Simulation summary

Formula; Symmetry; Case; Method; Remark; Result
MoS2; -; sheet, two layers, turned 180°, S over a hollow; DFT-r2SCAN; -; E_vac − E_VBM 5.59 eV
Ba2AgAuBi2; P-3m1, No. 164; 2:2 superlattice; DFT-PBE; -; E_form -0.74 eV atom⁻¹
vanadium(IV) telluride; -; free-standing 2D crystal, bilayer, parallel stacking, Te above a hollow site; rev-vdW-DF2; doubtful; "D(E) averaged from about 0.2 eV below to about 0.2 eV above E_F 0.325 states/eV per atom; spin polarisation near the Fermi level -23.11 %"
CoNi2Cu; P3m1; -; EAM (force field); -; bulk modulus B 149 GPa
Fe2Co2PdPtNi2; Pmmm, No. 47; 1:1 superlattice; EAM (force field); -; mean atomic volume 12.0 Å^3/atom
NiCuAl; P3m1; -; DFT-PBEsol; -; E_form -0.14 eV atom⁻¹
ordered Ga0.5Al0.5P; P-4m2, No. 115; -; DFT-PBE; doubtful; effective mass of electrons 0.48 m₀
V2TaNbO8; P-4m2, No. 115; 2:2 superlattice; DFT-PBEsol; -; "calculated density 5.804 g/cm^3; average nearest-neighbour interatomic distance 1.972 Å; lattice constant a 3.866 Å; c-axis length 19.29 Å; average distance from Nb to its 6 nearest neighbors 1.981 Å; average distance from Ta to its 6 nearest neighbors 1.977 Å"
Ag2Ga2SeSTe2; P3m1, No. 156; 2:2 superlattice; DFT-PBEsol; -; "calculated density 7.047 g/cm^3; average nearest-neighbour interatomic distance 2.714 Å; lattice constant a 3.776 Å; c-axis length 27.54 Å; average distance from Se to its 6 nearest neighbors 2.724 Å; average distance from S to its 6 nearest neighbors 2.657 Å"
Bi2SeTe2; -; sheet; PBE+D3(BJ); -; E_form -0.21 eV atom⁻¹
YCu2SiGe; I4mm, No. 107; -; DFT (LDA); -; D(E) averaged from about 0.4 eV below to about 0.4 eV above E_F 0.231 states/eV per atom
ScInAlN3; I4mm, No. 107; -; PET-OMat-S (machine-learned potential); -; mean atomic volume 11.2 Å^3/atom
sinoite (disilicon dinitride oxide); -; -; DFT-r2SCAN; -; effective mass of electrons 0.46 m₀
GeC; -; sheet, two layers, parallel, C over C; revTPSS; -; calculated smallest direct gap 1.558 eV
Pd2Ni2SeSTe2; P3m1; 1 + 1 superlattice; DFT-PBEsol; -; mean atomic volume 17.8 Å^3/atom
MnFePtNi; P4mm, No. 99; -; r2SCAN+rVV10; -; net magnetization 1.96 μB/atom